{"compound": "trigonal CdAs2O6", "space_group": "#162", "method": "HSE06", "calculated min. direct gap [eV]": 4.76, "density ρ [g/cc]": 5.97, "energy above the convex hull of competing phases [meV atom⁻¹]": -59}
{"compound": "tetragonal BiOCl", "space_group": "P4/nmm", "method": "r2SCAN+rVV10", "min ω_opt(Γ) [cm⁻¹]": 70, "highest Γ-point phonon frequency including LO–TO splitting [cm⁻¹]": 542}
{"compound": "tetragonal TiCa2O4", "space_group": "#139", "method": "HSE06", "magnetic moment [μ_B/atom]": 0.0}
{"compound": "cubic InLa3SrSe3", "space_group": "#221", "method": "r2SCAN+rVV10", "formation energy from the elements [eV per atom]": -1.9}